DFT results

We ran PBEsol on Sc3CAs [Cmcm] and found that its θD from elastic constants is 516.5 K.

We ran LDA on the (100) surface of RhNiP [P4/nmm] (8.7 Å film) and found that its work function φ is 5.31 eV.

When monoclinic La₂CoRh₃Pt₆ [#12] is calculated with PBEsol (remark: not the ground state), the mean atomic volume is 17.4 Å³/atom.

We ran PBEsol on the point defect As(S) in hexagonal CsIrS₂ [#194] (1 in 16) (remark: doubtful: the moment doesn't fit the electron count, so bands are partly filled on this k-mesh) and found that its total spin magnetic moment of the cell is 0.778 μB and its maximum spin magnetic moment on a single atom is 0.108 μB.

When the point defect V(C)⁰ in monoclinic CrHfCN [#8] (32-atom cell) is calculated with PBEsol (remark: doubtful: the moment doesn't fit the electron count, so bands are partly filled on this k-mesh), the total spin magnetic moment of the cell is 1.059 μB and the maximum spin magnetic moment on a single atom is 1.827 μB.

When the point defect V(Co)⁰ in orthorhombic FeCo₂PtNi₄ [#47] (32-atom cell, from the pure elements) is calculated with PBEsol, the E_form is 1.46 eV.

We ran PBEsol on the (100) tetragonal Pd₇BiTe₂ surface [#139] (4.3 Å film) and found that its DOS near EF (about ±0.2 eV) is 0.556 states/eV per atom.

We ran PBEsol on monoclinic ordered Mg₀.₄Zn₀.₆S [#5] and found that its mean atomic volume is 20.5 Å³/atom.